{"formula": "P6₃mc phase of AlN with 1.39% of its aluminum atoms replaced by carbon (6.7×10²⁰ cm⁻³)", "case": "periodic array of neutral dopants, at the undoped r2SCAN lattice, site symmetry m, no spin-orbit coupling", "xc": "LAK on r²SCAN geometries", "remark": "not checked against measurements; another form is close in energy, and other methods may prefer it", "calculated centroid of the minority-spin C p-derived in-gap level, measured from the valence band maximum [eV]": 5.20, "calculated onset of the minority-spin C p-derived gap state above the VBM [eV]": 5.09, "calculated upper edge of the minority-spin C p in-gap level relative to the VBM [eV]": 5.23, "percent occupancy of the minority-spin C p level in the forbidden gap [%]": 0.0, "fraction of the minority-spin C p in-gap state localized on C [%]": 48}